Simulation summary

- CHCCHCHO on Rh(100): rev-vdW-DF2 closest C(ads)–Rh(surf) contact 2.04 angstrom, closest O(ads)–Rh(surf) contact 2.02 angstrom, longest C–H bond in the adsorbed species 1.10 angstrom, longest C–C bond in the adsorbed species 1.45 angstrom, length of the C–O bond in the adsorbed state 1.38 angstrom